First-principles data

1. am-InGaZnO₄, O atom (bonded to 1 In and 2 Ga; 2.62 Å from the defect) at an O vacancy holding one H (charge -1; as H on metal; the missing O was bonded to 1 In, 1 Ga and 2 Zn; nearest metals Ga at 2.0 Å, In at 2.1 Å, Zn at 2.3 Å, Zn at 2.4 Å and In at 3.6 Å): LAK on r2SCAN geometries (remark: such values missed their lab check; a learned potential made the glass; it may ionize in a larger cell; metals trap two of the electrons, and in HSE06 such forms are almost never as stable as charge +1) ¹⁷O C_Q 5.00 MHz